Simulation summary

r2SCAN + SOC run on C2H8Cl2MnN4O2 (Iba2) finished: magnetic anisotropy constant K = 0.073 MJ/m³, magnetic anisotropy energy (MAE) = 0.091 meV per magnetic atom
r2SCAN + SOC run on TlGd(SeO4)2 (P-3m1) finished: magnetic anisotropy constant K = -0.071 MJ/m³, magnetic anisotropy energy (MAE) = -0.099 meV per magnetic atom
r2SCAN + SOC run on CoRh9Pt2 (P4/mmm) finished: magnetic anisotropy constant K = 0.092 MJ/m³, magnetic anisotropy energy (MAE) = 0.095 meV per magnetic atom
r2SCAN + SOC run on Ca2FeAlO5 (Pnma) finished: magnetic anisotropy constant K = 0.015 MJ/m³, magnetic anisotropy energy (MAE) = 0.0097 meV per magnetic atom
r2SCAN + SOC run on tetragonal GaPd6V (P4/mmm) finished: magnetic anisotropy constant K = 0.023 MJ/m³, magnetic anisotropy energy (MAE) = 0.016 meV per magnetic atom
r2SCAN + SOC run on tetragonal Fe5V2 (I4/mmm) finished: magnetic anisotropy constant K = -1.70 MJ/m³, magnetic anisotropy energy (MAE) = -0.13 meV per magnetic atom
r2SCAN + SOC run on tetragonal RuLiTeO6 (P4_2nm) finished: magnetic anisotropy constant K = -0.96 MJ/m³, magnetic anisotropy energy (MAE) = -0.57 meV per magnetic atom
r2SCAN + SOC run on tetragonal Co2BaGeAs (I4mm) finished: magnetic anisotropy constant K = 0.72 MJ/m³, magnetic anisotropy energy (MAE) = 0.22 meV per magnetic atom
r2SCAN + SOC run on tetragonal Pt2CoCr (P4/mmm) finished: magnetic anisotropy constant K = 0.27 MJ/m³, magnetic anisotropy energy (MAE) = 0.047 meV per magnetic atom
r2SCAN + SOC run on orthorhombic IrRu3V4 (Pmmm) finished: magnetic anisotropy constant K = 0.24 MJ/m³, magnetic anisotropy energy (MAE) = 0.042 meV per magnetic atom, μ₀H_K = 1.3 T, magnetic hardness parameter κ = 1.19, upper bound on (BH)_max = 43 kJ/m³
r2SCAN + SOC run on Ti2VGe (P4/mmm) finished: magnetic anisotropy constant K = 0.44 MJ/m³, magnetic anisotropy energy (MAE) = 0.17 meV per magnetic atom
r2SCAN + SOC run on tetragonal Ag2Pt5Ni (I4/mmm) finished: magnetic anisotropy constant K = -2.53 MJ/m³, magnetic anisotropy energy (MAE) = -1.9 meV per magnetic atom
r2SCAN + SOC run on orthorhombic MnNb3 (Immm) finished: magnetic anisotropy constant K = 0.30 MJ/m³, magnetic anisotropy energy (MAE) = 0.13 meV per magnetic atom
r2SCAN + SOC run on tetragonal SnRuMn2 (I-4m2) finished: magnetic anisotropy constant K = 0.14 MJ/m³, magnetic anisotropy energy (MAE) = 0.027 meV per magnetic atom
r2SCAN + SOC run on orthorhombic FeZrAs (Pnma) finished: magnetic anisotropy constant K = 0.29 MJ/m³, magnetic anisotropy energy (MAE) = 0.086 meV per magnetic atom
r2SCAN + SOC run on trigonal GaMnTlF6 (P312) finished: magnetic anisotropy constant K = -0.0068 MJ/m³, magnetic anisotropy energy (MAE) = -0.0064 meV per magnetic atom